The Si-Zn pair (Si_Al–Zn_Al) in wurtzite aluminium nitride (P6₃mc, hexagonal) (charge +1, spin 1/2, about C1 symmetry, nucleus: Zn with 4 N at 1.95 to 2.22 Å, part of the defect, 2.22 Å from the atom with the most spin) was studied in HSE06 hybrid DFT (remark: the isotropic part lacks core polarization), where its smallest-magnitude principal value of the ⁶⁷Zn hyperfine tensor equals -35.7 MHz, its ⁶⁷Zn HFC tensor eigenvalue of intermediate magnitude equals -60.3 MHz and its largest-magnitude principal value of the ⁶⁷Zn hyperfine tensor equals -63.4 MHz. The Li-Mg pair (Li_Zn–Mg_Zn) in B4 zinc monoxide (charge 0, spin 1/2, about Cs symmetry, nucleus: Zn with 4 O at 1.94 to 2.01 Å, 2.01 Å from the atom with the most spin, mean of 2 alike) was studied in HSE06 hybrid DFT (remark: the isotropic part lacks core polarization), where its smallest-magnitude principal value of the ⁶⁷Zn hyperfine tensor equals -17.7 MHz, its ⁶⁷Zn HFC tensor eigenvalue of intermediate magnitude equals -19.8 MHz and its largest-magnitude principal value of the ⁶⁷Zn hyperfine tensor equals -25.0 MHz. Fe on Ga's site next to Zn on Ga's site in β-Ga2O3 (C2/m) (charge 0, spin 2, on the Ga site with 4 O at a mean 1.84 Å and the Ga site with 6 O at a mean 2.00 Å, about C1 symmetry, nucleus: Zn with 4 O at 1.90 to 2.03 Å, part of the defect, 3.37 Å from the atom with the most spin) was studied in HSE06 hybrid DFT (remark: the isotropic part lacks core polarization), where its smallest-magnitude principal value of the ⁶⁷Zn hyperfine tensor equals 1.21 MHz, its ⁶⁷Zn HFC tensor eigenvalue of intermediate magnitude equals 1.40 MHz and its largest-magnitude principal value of the ⁶⁷Zn hyperfine tensor equals 2.05 MHz.